DFT results

* amorphous oxide with a metal composition of In:Ga:Zn = 2:3:1, O atom (bonded to 2 In and 1 Ga; 3.15 Å from the defect) at an O vacancy (charge 0; the missing O was bonded to 2 In and 2 Ga; nearest metals Ga at 1.7 Å, In at 1.9 Å, Ga at 2.6 Å, In at 2.7 Å and Ga at 3.6 Å): DFT (r2SCAN) (remark: not checked against measurements; a learned potential made the glass; with the core hole its sign may differ) O 1s binding energy shift in the initial-state approximation, relative to the O mean in the pristine film -0.45 eV, initial-state oxygen 1s core-electron binding energy minus that of the same atom without the defect 0.11 eV
* amorphous oxide with a metal composition of In:Ga:Zn = 1:4:1, O atom (bonded to 1 In, 1 Ga and 1 Zn; 3.30 Å from the defect) at an O vacancy (charge 0; the missing O was bonded to 1 In and 2 Ga; nearest metals Ga at 1.8 Å, In at 1.8 Å, Ga at 2.6 Å, Ga at 3.3 Å and Ga at 3.3 Å): DFT (r2SCAN) (remark: not checked against measurements; a learned potential made the glass; with the core hole its sign may differ) O 1s binding energy shift in the initial-state approximation, relative to the O mean in the pristine film -0.80 eV, initial-state oxygen 1s core-electron binding energy minus that of the same atom without the defect -0.18 eV
* amorphous InGaZnO4 of low density (5.53 g/cm³), O atom (of a hydroxyl; neighbours Zn at 1.96 Å (which has 5 O), Ga at 2.10 Å (5 O), Zn at 2.40 Å (5 O); H at 0.973 Å; 0.97 Å from the defect) at interstitial H (charge +1; as a hydroxyl; nearest metals Zn at 2.4 Å, Ga at 2.7 Å, Zn at 2.8 Å, Ga at 2.8 Å and Zn at 2.9 Å): DFT (r2SCAN) (remark: not checked against measurements; a learned potential made the glass; without the cell's charged background, about 0.2 eV higher per unit of positive charge; with the core hole its sign may differ) O 1s binding energy shift in the initial-state approximation, relative to the O mean in the pristine film 0.32 eV, initial-state oxygen 1s core-electron binding energy minus that of the same atom without the defect 1.04 eV